According to r²SCAN, Ca2O3SSr2 [Imm2] has a V/N of 18.4 Å³ per atom.